Calculated properties

Calculations on the (100) surface of Ca2CrN3 (P-1) (14.1 Å film) with HISS yield an IP of 3.48 eV.